First-principles data

CsNpSF2 in Cmcm by r2SCAN meta-GGA → site-projected magnetic moment of Np 3.26 μB, site-projected magnetic moment of S -0.05 μB
CuMg(SeO3)2 in C2/m, no. 12 by r2SCAN meta-GGA → cell volume per atom 14 Å3/atom